DFT-HSE06 gives indium phosphate (I-4) a conduction-band effective mass of 0.60 m0.